Calculated properties

At the MACE-MPA-0 (machine-learned potential) level, Ca<sub>2</sub>LaYGa<sub>4</sub>Si<sub>4</sub> (No. 12) (remark: without LO-TO splitting) shows a maximum zone-center phonon frequency (no LO-TO splitting) of 330 1/cm.
According to r²SCAN, Mg<sub>3</sub>TiRh<sub>4</sub> (No. 123) has a volume of 15 A^3/atom.
At the PET-OMat-S (machine-learned potential) level, Nb<sub>6</sub>W (No. 12) shows a lowest zone-center optical phonon frequency (negative if imaginary) of 88.16 1/cm.
According to r²SCAN, Cs<sub>2</sub>InH<sub>5</sub> (No. 123) (+1% uniaxial strain parallel to [110]) has a volume of 22 A^3/atom.
According to PET-OMAD-S (machine-learned potential), Al<sub>4</sub>N<sub>2</sub>AsSb (No. 25) (-1% (100) biaxial strain) (remark: doubtful: it relaxed to a cell whose proportions differ from the given one's by over 8%) has an E<sub>strained</sub> − E<sub>unstrained</sub> of 0.871 meV per atom and a mean in-plane normal stress in the tension-positive convention of -0.912 GPa.
According to MACE-MPA-0 (machine-learned potential), BaGdFe4O7 (I-4) has a volume of 15 A^3/atom.
According to PBEsol+DMFT, Au<sub>2</sub>MnGeSe<sub>4</sub> (No. 121) has a highest long-lived on-site d-electron moment in the paramagnetic (PM) phase of 4.797 μB and a largest unscreened (instantaneous) d-shell local moment of 4.819 μB.
According to SCAN0, InSbSe (No. 8) has a calculated band gap of 2.2 eV.
According to HSE06, CsCdZn<sub>3</sub>As<sub>3</sub> (No. 25) has a calculated minimum direct band gap of 0.687 eV and a median photon energy hν for optical transitions of 4.118 eV.
At the PBEsol level, TaTiCo<sub>3</sub>Cu (No. 160) (uniaxial strain ∥ [0001]: +2.4%, transverse dimensions constant) shows a D(E) averaged from about 0.2 eV below to about 0.2 eV above E<sub>F</sub> of 1.362 states/eV per atom, an E<sub>strained</sub> − E<sub>unstrained</sub> of 8.741 meV per atom and an axial stress under uniaxial loading (tensile positive) of 8.900 GPa.
According to HSE06, W<sub>3</sub>Ru<sub>2</sub>Ni (No. 123) has a volume of 14 A^3/atom.
At the MS2 level, NiGe3S4 (Pmmm) shows a D(E) averaged from about 0.2 eV below to about 0.2 eV above E<sub>F</sub> of 0.252 states/eV per atom, a degree of spin polarisation around E<sub>F</sub> of -34.62 % and a largest local magnetic moment (spin contribution) of 1.293 μB.